Relaxed structures from a DFT study of interstitial H in amorphous In-Al-Zn oxide (In:Al:Zn = 3:1:2)

They can include metastable forms and reference structures, such as a clean host or a free molecule. Learned potentials proposed many of the starting structures, and made any amorphous part.

A periodic cell (Al11HIn33O88Zn22, charge -1), relaxed in HSE06:
155
Lattice="12.4823 0 0 0 12.4823 0 0 0 12.4823" pbc="T T T"
O 0.902 0.639 0.044
O 1.306 9.237 0.005
O 4.807 4.621 0.131
O 0.121 3.104 0.234
O 2.163 5.562 0.205
Al 7.168 8.7 0.259
In 4.116 9.918 0.36
In 0.576 11.117 0.408
O 10.915 11.631 0.351
In 12.468 5.155 0.49
O 6.75 7.033 0.557
In 8.636 6.079 0.746
O 2.996 2.477 0.83
Zn 6.335 3.555 0.767
O 6.175 10.004 0.851
Al 1.286 2.021 1.027
Zn 10.309 9.844 1.01
Zn 9.378 3.251 1.078
O 8.697 8.734 1.113
O 3.352 11.669 1.071
O 0.004 7.108 1.234
In 2.079 7.628 1.174
Al 9.8 0.294 1.311
O 7.997 0.748 1.316
O 10.494 4.901 1.254
In 4.641 0.854 1.546
In 3.355 4.487 1.621
Zn 7.261 11.29 1.849
O 5.603 2.683 2.296
O 9.222 11.266 2.287
O 10.781 1.296 2.39
O 3.126 9.184 2.37
O 0.543 11.04 2.507
O 0.464 4.711 2.598
O 3.06 6.374 2.617
O 0.921 1.901 2.738
O 8.341 3.476 2.723
O 8.912 6.665 2.761
Al 9.017 8.439 2.826
O 10.771 8.695 2.825
In 11.28 6.501 2.858
O 6.092 12.37 2.984
In 11.555 3.227 3.061
In 2.601 11.156 3.148
In 7.396 1.649 3.182
O 3.556 0.591 3.276
O 3.176 3.775 3.647
In 12.145 0.292 3.689
Zn 3.796 7.946 3.677
Zn 12.093 9.736 3.807
Zn 5.109 3.515 3.994
O 8.138 9.367 3.988
Zn 2.374 1.856 4.123
O 10.585 4.88 4.12
In 1.794 5.351 4.102
In 8.343 4.993 4.172
O 6.049 5.074 4.529
O 0.113 6.86 4.496
In 8.988 11.265 4.47
O 8.673 0.807 4.591
O 11.081 11.209 4.669
In 4.897 0.246 4.846
O 11.543 2.104 4.815
O 1.411 12.447 4.763
O 5.275 8.039 4.939
O 6.167 2.07 4.954
O 3.608 10.754 5.039
O 2.752 6.988 5.249
Zn 7.301 8.118 5.199
O 0.984 9.456 5.192
O 8.389 6.586 5.516
Al 1.181 7.787 5.567
Zn 9.753 1.991 5.692
Zn 11.56 5.398 5.692
O 3.527 1.643 5.793
O 8.487 3.66 5.839
O 0.833 4.487 5.796
In 4.915 6.159 5.855
Zn 1.795 11.035 6.055
O 5.928 11.591 6.163
Al 7.136 2.655 6.304
In 4.986 9.735 6.26
In 0.336 2.493 6.436
Zn 11.108 10.734 6.588
O 9.043 11.15 6.643
O 7.002 9.092 6.848
O 10.736 8.848 6.865
Zn 4.072 3.042 6.991
O 3.652 5 7.137
Zn 2.321 0.886 7.188
O 0.702 7.225 7.158
O 8.024 1.519 7.366
O 10.866 2.106 7.39
Zn 1.753 5.526 7.392
In 8.39 5.8 7.377
O 10.764 5.902 7.398
O 5.967 3.227 7.468
Zn 8.92 9.301 7.463
In 7.333 12.053 7.545
O 6.137 6.24 7.573
Al 11.513 7.542 7.642
O 0.033 11.476 7.62
O 2.763 11.593 7.981
O 4.469 8.941 8.134
Zn 11.89 0.658 8.388
O 2.942 2.323 8.438
O 0.702 4.359 8.591
O 8.445 7.585 8.59
In 6.394 8.149 8.648
O 5.686 0.72 8.715
In 9.393 2.421 8.805
O 8.48 4.373 8.778
Zn 1.216 10.584 8.911
Al 6.224 2.363 9.015
In 4.797 5.341 8.978
O 6.605 10.747 9.08
Al 1.594 3.023 9.273
In 4.525 11.594 9.281
In 11.478 5.282 9.41
O 11.337 7.482 9.401
O 9.338 10.135 9.425
H 3.334 1.346 9.556
O 1.542 8.826 9.553
O 2.941 6.209 9.704
O 10.507 0.71 9.831
O 0.531 1.719 9.777
O 5.238 3.549 9.922
O 7.683 2.195 10.043
In 3.511 8.317 10.004
O 5.408 7.026 10.147
O 10.565 3.655 10.28
Al 7.81 10.498 10.29
O 3.413 0.82 10.418
In 9.47 8.084 10.358
O 0.306 11.281 10.612
Zn 1.573 0.316 10.726
O 2.321 3.694 10.714
Zn 8.639 4.568 10.664
O 4.085 10.244 10.746
In 10.588 11.287 10.724
Al 2.03 5.401 10.933
O 0.325 5.979 10.973
In 0.165 8.278 10.988
O 7.539 8.938 11.039
In 11.505 2.029 11.29
O 9.409 6.275 11.317
In 4.071 2.754 11.442
O 8.349 11.708 11.381
O 10.848 9.21 11.59
In 7.71 1.139 11.771
Zn 5.173 6.506 12.076
O 5.667 1.615 12.288
O 3.756 7.907 12.259
O 9.806 1.693 12.449
O 7.947 4.169 12.452
